## ZnHgSe2 in Pmc21
r2SCAN results
lowest optical-branch frequency at the BZ center (negative for an imaginary mode): 21.54 cm-1

## YSc5N6 in Pmmm
PET-OMAD-S (machine-learned potential) results
E_form: -2.03 eV atom⁻¹